DFT results

| formula | case | method | result |
|---|---|---|---|
| gaseous SiBr4 | - | PBE0-D3(BJ) | Si-Br bond distance 2.19 angstrom |
| gaseous SiH2Br2 | - | PBE0-D3(BJ) | Si-Br bond distance 2.21 angstrom; Si-H bond distance 1.48 angstrom |
| gaseous SiBr(NMe2)⁻ | doublet, anion of: bromo(dimethylamido)silicon | ωB97X-D3(BJ) | r(Si-Br) 2.507 angstrom; r(Si-N) 1.782 angstrom; θ(Br–Si–N) 97 ° |
| second transition state in the aqueous cleavage of the Si-Br bond of Si(SiH3)3-Br (a cluster model of silicon after a halogen's etch) by HF | 2 further explicit waters, etchant at 1 mol/L, associative path; at this point: Si-Br breaks and H transfer | B3LYP-D4/C-PCM | r(Si–Br_leaving) 3.387 angstrom; abs(ν_imag) 68 cm^-1 |
| activated complex of the gas-phase reaction in which Si2H6 silylates ScBr3 to yield Sc(SiH3)Br2 and SiH3Br | on the singlet surface | ωB97X-D3(BJ) | distance between the Si and Br atoms of the bond being made 2.41 angstrom; Mayer's bond order for the nascent silicon-bromine bond 0.73 |